DFT results

Within PBEsol, Nb1 O3 Pb1 (space group No. 221) is found to have a density of 8.785 g/cm³, a mean distance to the nearest neighbour of 2.186 Å, a lattice constant a of 4.037 Å and a mean distance from the Nb site to its 6 nearest neighbours of 2.019 Å.

Within PBEsol, Al1 Ga1 Sb2 (space group No. 26) is found to have a density of 4.879 g/cm³, a mean distance to the nearest neighbour of 2.650 Å, a lattice constant a of 4.335 Å, a lattice constant b of 7.491 Å, a lattice constant c of 7.131 Å and a mean distance from the Sb site to its 4 nearest neighbours of 2.659 Å.